crystal	system	functional	remark	result
wet-etch step in which HF in water breaks the Y-O bond of the Y₂O₃ cluster model Y(OH)₂(H₂O)-OY(OH)₂(H₂O)	3 further explicit waters, etchant at 1 mol/L, a path on which the metal first binds the new group	ωB97M-V/C-PCM//B3LYP-D4	this method missed its lab check; the change with temperature is unreliable; the metal has fewer neighbors than in many solids, so may react far more easily than its film; the metal may hold too few waters; ωB97M-V's barriers on metals are below measured ones; forms with a further bridge, which can be much lower, were left out	log10 of the Eyring rate per bond in s⁻¹ (80 °C, 1 mol/L of etchant) 3.7
the aqueous cleavage of the Zr-N bond of Zr(OH)3-NHZr(OH)3 (a cluster model of the oxidised surface of a nitride of Zr) by HCl	3 further explicit waters, etchant at 1 mol/L, its parts already together, a path on which the metal first binds the new group	LC-ωPBE-D3(BJ)/SMD//B3LYP-D4	this method missed its lab check; the change with temperature is unreliable; the metal has fewer neighbors than in many solids, so may react far more easily than its film; the metal may hold too few waters; ωB97M-V's barriers on metals are below measured ones; forms with a further bridge, which can be much lower, were left out	log10 of the Eyring rate per bond in s⁻¹ (80 °C, 1 mol/L of preassociated etchant) 5.5